Computed values

* Ag2CuSn (Pmn21): GGA-PBEsol atomic volume 16.8 Å³ per atom
* ScZnAlO4 (R3m, rhombohedral): GGA-PBEsol (remark: doubtful) directionally averaged hole effective mass (harmonic mean) 1.067 mₑ
* Cd3ZnTe3Se (R3m): Stillinger-Weber (force field) polycrystalline shear wave velocity 1.952 km/s, θD from elastic constants 206.9 K
* HgZn5Se6 (Pm, monoclinic): GGA-PBEsol bulk elastic modulus 62 GPa
* defect chalcopyrite mercury gallium telluride (I-4, tetragonal), Ge_Ga (site 1 of 2), on 1 of 10 sublattice sites: PET-MAD-S 1.6 (machine-learned potential) substitution energy E_sub 1.14 eV
* InBP2(11-20) slab (R3m, rhombohedral), film thickness 3.6 Å: DFT-LDA γ_surf 0.35 J/m²
* ordered Hf0.5Ti0.5S2 (P2/m, monoclinic), 2D sheet, 3-layer stack: PET-OMat-S+D3(BJ) (machine-learned potential) cleavage energy Ecl 0.47 J/m²
* In2PN (P-4m2, tetragonal), neutral v_P, supercell of 32 atoms: GGA-PBE maximum local spin moment 0.048 μ_B
* CaMgHf2P4 (P4/mmm, tetragonal), neutral Mg_Hf, supercell of 64 atoms: r²SCAN average displacement of first-nearest-neighbor atoms away from the defect site 0.081 Å, largest displacement magnitude among host-lattice atoms 0.127 Å
* Co6Cu (R-3m), (11-20) surface, 3.7 Å film: GGA-PBEsol near-Fermi-level density of states (DOS, window half-width ≈ 0.2 eV) 1.263 states/eV per atom, spin polarization near the Fermi level -72.30 %, maximum local spin moment 1.886 μ_B
* SrCd2As2(10-11) slab (P-3m1, trigonal), film thickness 10.2 Å: HSE06@PBE calculated electronic band gap 1.25 eV
* ordered Hf0.5Zr0.5O2(110) slab (I4_1/a, tetragonal), film thickness 7.1 Å: TPSS VBM depth below vacuum 5.78 eV
* Ga3Te2Se (C2/m): PBE+D3(BJ) atomic volume 28.1 Å³ per atom
* MoSi2-type FeAl2 (I4/mmm), (100) surface, 5.9 Å film: r²SCAN+rVV10 (remark: doubtful) workfunction 4.16 eV
* CdHg2Te3 (Cm, monoclinic): r²SCAN calculated gap between the highest occupied and lowest unoccupied levels 0.000 eV
* HfSnS4 (P2_1, monoclinic): GGA-PBEsol calculated widest band gap in the vicinity of the Fermi level 0.832 eV, calculated gap between the highest occupied and lowest unoccupied levels 0.832 eV
* ScNbCo2Sb2 (R3m): GGA-PBE calculated Eg^dir 1.216 eV
* Al3PAs2 (Cm, monoclinic): PET-OMAD-S (machine-learned potential) bulk elastic modulus 72 GPa
* ordered Ga0.5Al0.5N (Pmc2_1, orthorhombic), Si_Ga, on 1 of 8 sublattice sites: MACE-MPA-0 (machine-learned potential) substitution energy E_sub -1.16 eV
* trigonal tellurium(0001) slab, film thickness 21.8 Å: DFT-LDA workfunction 4.74 eV [experimental value: Te (P3121): work function 4.73 eV (approximate, photoelectric threshold)]
* beta-gallium(II) sulfide (P6_3/mmc, hexagonal), 2D sheet, 4-layer stack: DFT-LDA electron effective mass 0.47 mₑ
* InGaAl2SeS5 (Pm): GGA-PBEsol directionally averaged hole effective mass (harmonic mean) 0.723 mₑ, ΔH_mix relative to InGaAl2Se6 (Pm) and InGaAl2S6 (Pm) 6.669 meV atom⁻¹
* TiNb2Al9(100) slab (C2/m, monoclinic), film thickness 20.4 Å: GGA-PBE workfunction 4.37 eV
* ordered W0.5Mo0.5N (P3m1, trigonal), neutral v_Mo (site 2 of 2), relative to the pure elements, supercell of 32 atoms: GGA-PBE formation energy 0.16 eV
* ZrV2 (I4_1/amd, tetragonal), Hf_Zr, 1-in-8 doping, with -1.2% equibiaxial strain parallel to (001): DFT-LDA (remark: doubtful: it includes the strain energy of another functional's geometry) substitution energy E_sub -0.06 eV
* InAl5As6 (Cm, monoclinic), neutral O_i, supercell of 36 atoms: GGA-PBEsol calculated widest band gap in the vicinity of the Fermi level 1.297 eV, calculated gap between the highest occupied and lowest unoccupied levels 0.000 eV
* CsScCl3 (Pm-3m, cubic): GGA-PBEsol ΔEf -2.00 eV per atom
* Mo4S4SeTe3 (P3m1), Sb substituting for Te (site 3 of 3), 1 in 9: rev-vdW-DF2 a-axis lattice constant 3.325 Å, c lattice constant 25.88 Å, average of the 3 shortest interatomic distances from the doping site 2.771 Å, relative change in volume per atom -0.626 %
* CsLuS2(11-20) slab (R-3m, rhombohedral), film thickness 7.9 Å: optB86b-vdW VBM depth below vacuum 4.35 eV
* Cs2AgGaCl6(11-20) slab (P-3m1, trigonal), film thickness 14.8 Å: HSE electron affinity χ 2.92 eV
* rock-salt TiC (Fm-3m), (110) surface, 12.3 Å film: WC calculated electronic band gap 0.00 eV
* HfGa2-type TiAl2(001) slab, film thickness 18.1 Å: GGA-PBEsol γ_surf 1.76 J/m²